r2SCAN predicts that ZnBa₂TeO₆ [C2/m] (remark: without LO-TO splitting) has a highest phonon wavenumber at q = 0 (without LO–TO splitting) of 734 cm⁻¹. rev-vdW-DF2 gives CsKSn2P2 [P63/mmc] a mass density of 4.19 g/cm3 and an energy relative to the most stable decomposition products of 20 meV per atom.